Calculated properties

crystal & case & theory & remark & barrier to permeation (highest point of the easiest path through the glass, relative to the free gas) [eV] & barrier to diffusion (highest point of the easiest path through the glass, relative to the lowest site) [eV] \\
\hline
GeSe$_2$ in the amorphous state & one triplet O2 molecule, bottleneck of one cell, d(center–nearest atom) = 2.12 Å in the unperturbed host, guest–host d$_{min}$ = 2.76 Å for O···Se & r2SCAN on r2SCAN+rVV10 geometries & not checked against measurements; a learned potential made the glass; the search can miss sites where the gas takes an electron or reacts; the top is approximate, as no saddle converged & 0.85 & 0.86 \\